First-principles data

crystal  case  theory  remark  result
F in the Mo Σ17 (530)[001] symmetric tilt GB (bcc)  Γ = 1/0.87 atoms/nm²  r2SCAN meta-GGA  not checked against measurements  E(solute at its as-cleaved free-surface site) − E(solute on a substitutional site in bulk Mo) -5.44 eV
Mn at the coincidence interface of Mo(001) with TiN(001)  one solute atom per 0.79 nm², matched at 8:9 surface cells, rotated by 45°, TiN strained by -0.7% and -0.7%  r2SCAN meta-GGA  not checked against measurements; an idealized interface, with no sites tried inside the TiN  surface segregation energy, substitutional solute in bulk Mo to the Mo fracture surface, negative if bound -1.22 eV